Computed values

C12H11Cl3CoN6 (P-1, #2) by rVV10 -> lowest zone-center optical phonon frequency (negative if imaginary) 17.61 1/cm
UAs (P6_3/mmc, #194) by DFT (LDA) -> lowest zone-center optical phonon frequency (negative if imaginary) 45.51 1/cm
ZrTa2SiC4 (P3m1, #156) by DFT-PBEsol -> lowest zone-center optical phonon frequency (negative if imaginary) 61.13 1/cm
CdZnSSe (R3m, #160), at the lattice parameters of MgZnSSe by DFT-PBEsol -> lowest zone-center optical phonon frequency (negative if imaginary) 41.73 1/cm
Li3ErBi2 (P-3m1, #164) by SevenNet-0 (machine-learned potential) -> lowest zone-center optical phonon frequency (negative if imaginary) 61.80 1/cm
TiSi (Cmmm, #65), +1% [001] uniaxial strain by MACE-MPA-0 (machine-learned potential) -> lowest zone-center optical phonon frequency (negative if imaginary) 147.9 1/cm
Nb2W4C3N3 (P3m1, #156) by PET-OMat-S (machine-learned potential) -> lowest zone-center optical phonon frequency (negative if imaginary) 65.80 1/cm
ZrPt2In5 (I4/mmm, #139) by PET-OMat-S (machine-learned potential) -> lowest zone-center optical phonon frequency (negative if imaginary) 49.40 1/cm
Fe3Co4 (I4/mmm, #139) by MACE-MPA-0 (machine-learned potential) -> lowest zone-center optical phonon frequency (negative if imaginary) 123.5 1/cm
Hf3Ta3GeSi2 (P-62m, #189) by PET-OMat-S (machine-learned potential) -> lowest zone-center optical phonon frequency (negative if imaginary) 83.84 1/cm
H8NC3Cl (P2_1/c, #14) by DFT-r2SCAN -> lowest zone-center optical phonon frequency (negative if imaginary) 34.38 1/cm, mean electronic dielectric constant ε∞ 2.442, long-wavelength index of refraction (isotropic average) 1.563
Ba2CaUO6 (Fm-3m, #225) by DFT-PBEsol -> lowest zone-center optical phonon frequency (negative if imaginary) -153.8 1/cm, mean electronic dielectric constant ε∞ 4.319, long-wavelength index of refraction (isotropic average) 2.078, birefringence Δn (ne − no) 0.000
NbMoInC (P-3m1, #164) by DFT-PBEsol -> lowest zone-center optical phonon frequency (negative if imaginary) 68.55 1/cm
LaPtSn2Si (I4mm, #107) by DFT-PBEsol -> lowest zone-center optical phonon frequency (negative if imaginary) 69.50 1/cm
LaTlTe2 (R-3m) by MACE-MPA-0 (machine-learned potential) -> lowest zone-center optical phonon frequency (negative if imaginary) 33.80 1/cm
C13H9NSe (P2_12_12_1, #19), under 2 GPa by r2SCAN+D3(BJ) -> lowest zone-center optical phonon frequency (negative if imaginary) 28.05 1/cm
TiHf2NbO8 (C222, #21) by MACE-MPA-0 (machine-learned potential) -> lowest zone-center optical phonon frequency (negative if imaginary) -34.97 1/cm
HgZn3Se4 (I-42m, #121) by DFT-PBEsol -> lowest zone-center optical phonon frequency (negative if imaginary) 41.55 1/cm
Li2CdSi (F-43m, #216) by PET-OMAD-S (machine-learned potential) -> lowest zone-center optical phonon frequency (negative if imaginary) 196.8 1/cm
YRh2GaPb (P4/nmm) by MACE-MPA-0 (machine-learned potential) -> lowest zone-center optical phonon frequency (negative if imaginary) 35.27 1/cm
MnCo3Pd2Ni2 (P-4m2, #115) by PET-OMat-S (machine-learned potential) -> lowest zone-center optical phonon frequency (negative if imaginary) 111.2 1/cm
InSb5Te9 (P3m1) by rVV10 -> lowest zone-center optical phonon frequency (negative if imaginary) 14.35 1/cm
Na2GaBO4 (I-4, #82) by DFT-PBEsol -> lowest zone-center optical phonon frequency (negative if imaginary) 121.3 1/cm, mean electronic dielectric constant ε∞ 3.005, long-wavelength index of refraction (isotropic average) 1.733, birefringence Δn (ne − no) 0.010
Zr5IrGa2 (I4/mmm) by MACE-MPA-0 (machine-learned potential) -> lowest zone-center optical phonon frequency (negative if imaginary) 54.80 1/cm
Cs2UO2Cl4 (C2/m, #12), (010) in-plane biaxial strain of +4.5%, no out-of-plane cell relaxation by DFT-PBEsol -> lowest zone-center optical phonon frequency (negative if imaginary) 17.94 1/cm, mean electronic dielectric constant ε∞ 2.781, long-wavelength index of refraction (isotropic average) 1.667 [experiment: unstrained Cs2UO2Cl4 (C2/m): refractive index = 1.687 (at 589 nm, greatest principal value)]
Na2Ta2Se3S (P3m1, #156) by DFT-r2SCAN -> lowest zone-center optical phonon frequency (negative if imaginary) 37.49 1/cm
MnFeSn (Pnma) by DFT-PBEsol -> lowest zone-center optical phonon frequency (negative if imaginary) 73.54 1/cm
Fe5Ga (P4/mmm, #123) by DFT-PBEsol -> lowest zone-center optical phonon frequency (negative if imaginary) 137.5 1/cm
C12H12CrO6 (R3, #146) by HSE06+D3(BJ) -> lowest zone-center optical phonon frequency (negative if imaginary) 61.97 1/cm
TlPbIBr2 (Cmc21) by PET-OMat-S (machine-learned potential) -> lowest zone-center optical phonon frequency (negative if imaginary) 18.60 1/cm
NbPt2 (Fd-3m, #227) by DFT-PBEsol -> lowest zone-center optical phonon frequency (negative if imaginary) -67.96 1/cm
W2Ir3Co3 (P-6m2) by PET-OMat-S (machine-learned potential) -> lowest zone-center optical phonon frequency (negative if imaginary) 100.4 1/cm